Calculated properties

## NiK₂O₂ [I4/mmm, no. 139], (001) biaxial strain, ε = -1.2%
GGA-PBEsol results
calculated band gap: 0.62 eV

## ordered Na₀.₅Li₀.₅Se [P6₃/mmc, no. 194]
HSE06@PBE results
calculated band gap: 1.19 eV

## ScInO₃ [R32, no. 155], constrained to the InGaO₃ lattice
WC results
calculated band gap: 3.18 eV

## MgZnTe2 [P3m1]
LDA (VWN) results
calculated band gap: 1.15 eV

## MnCo2Au [Pmm2]
GGA-PBE results
calculated band gap: 0.00 eV

## AlGa₃In₂Sb₆ [P3m1, no. 156]
r²SCAN results
remark: doubtful: the gap is so narrow that the bands may be crossed or inverted
calculated band gap: 0.03 eV

## ZnHgCdS₃ [P3m1, no. 156]
PBE0@PBE results
calculated band gap: 2.23 eV

## rutile SnO2 [P42/mnm], +2% biaxial strain in the (110) plane
DFT-LDA results
calculated band gap: 0.56 eV
measured: unstrained SnO2 (rutile, P42/mnm): band gap = 3.6 eV (single crystal)